First-principles data

[DFT-r2SCAN] ScC [I4/mmm]: bulk modulus = 118 GPa
[r2SCAN+U] CoP2O7 [No. 14]: bulk modulus = 88 GPa
[DFT-r2SCAN] Ca3Ni2O6 [No. 139]: bulk modulus = 143 GPa
[r2SCAN+rVV10] SrCaMgAs2 [No. 36]: bulk modulus = 45 GPa
[r2SCAN+rVV10] MgPd2 [No. 62]: bulk modulus = 133 GPa
[DFT-r2SCAN] TbV2Fe10 [Immm]: bulk modulus = 134 GPa
[r2SCAN+rVV10] BaIn2I6 [No. 146]: bulk modulus = 9 GPa
[DFT-r2SCAN] ThCoSn [No. 189]: bulk modulus = 117 GPa
[r2SCAN+rVV10] Ca2BiO4 [No. 55]: bulk modulus = 115 GPa
[DFT-r2SCAN] ZrTa3C4 [No. 65]: bulk modulus = 312 GPa
[DFT-r2SCAN] Li8Mg [R-3]: bulk modulus = 15 GPa
[DFT-r2SCAN] NaBa3Ti5Ta3O21 [No. 36]: bulk modulus = 151 GPa
[r2SCAN+rVV10] corundum-type Mg4Ta2O9 [No. 165]: bulk modulus = 167 GPa
[DFT-r2SCAN] Mg2Ge3O8 [No. 12]: bulk modulus = 164 GPa
[r2SCAN+rVV10] Sr3Ga3Al [No. 44]: bulk modulus = 38 GPa
[r2SCAN+rVV10] defect chalcopyrite mercury gallium telluride: bulk modulus = 34 GPa
[r2SCAN+U] ZrV3O9 [No. 9]: bulk modulus = 35 GPa
[DFT-r2SCAN] CaRhAs2 [Pnma]: bulk modulus = 69 GPa
[r2SCAN+rVV10] LuBeGe [No. 187]: bulk modulus = 102 GPa
[DFT-r2SCAN] Zr6PtSb2 [No. 189]: bulk modulus = 125 GPa
[r2SCAN+rVV10] BiTaO4 (bismuth orthotantalate) [No. 141]: bulk modulus = 131 GPa
[DFT-r2SCAN] In3S4 [No. 227]: bulk modulus = 61 GPa
[DFT-r2SCAN] Pd2B [No. 58]: bulk modulus = 186 GPa
[DFT-PBEsol] L12 YPt3: bulk modulus = 196 GPa